Simulation summary

According to r²SCAN+rVV10 with HSE06 band edges, I-42m Cu2CdGeSe4(001) on Pm-3m BaSnO3(100) has a valence offset (film less substrate) of 1.24 eV and a conduction offset (film less substrate) of -0.519 eV.
According to r²SCAN+rVV10 with HSE06 band edges, the CaWO₄(112) [I4₁/a]/Ta₂O₅(111) [C2/c] heterojunction has a valence offset (film less substrate) of -1.09 eV and a conduction offset (film less substrate) of -0.195 eV.
At the r²SCAN+rVV10 with HSE06 band edges level, the RbLaO₂(0001) [R3̄m]/Mg₂Sn(111) [Fm3̄m] heterojunction shows a valence offset (film less substrate) of -0.414 eV and a conduction offset (film less substrate) of 4.29 eV.
At the r²SCAN+rVV10 with HSE06 band edges level, the BaCu₂S₂(100) [Pnma]/CaTiO₃(100) [Pnma] heterojunction shows a valence offset (film less substrate) of 2.97 eV and a conduction offset (film less substrate) of 1.08 eV.
According to r²SCAN+rVV10 with HSE06 band edges, Cmcm BaPdS2(110) on P-4m2 CdZnTe2(100) [zincblende (110)] has a valence offset (film less substrate) of -0.494 eV and a conduction offset (film less substrate) of -0.821 eV.
At the r²SCAN+rVV10 with HSE06 band edges level, the CdTe(110) [F4̄3m]/Mg₂Sn(110) [Fm3̄m] heterojunction shows a valence offset (film less substrate) of -1.42 eV and a conduction offset (film less substrate) of -0.173 eV.
According to r²SCAN+rVV10 with HSE06 band edges, I4/mmm Ca4As2O(101) on P-3m1 Mg3Sb2(0001), fit 3 has a valence offset (film less substrate) of -0.711 eV and a conduction offset (film less substrate) of 0.631 eV.
At the r²SCAN+rVV10 with HSE06 band edges level, the CuGaSe₂(101) [I4̄2d]/Ho₂O₂Se(0001) [P3̄m1] heterojunction, coincidence cell 2 (remark: 4f levels left out) shows a valence offset (film less substrate) of 0.126 eV and a conduction offset (film less substrate) of -1.47 eV.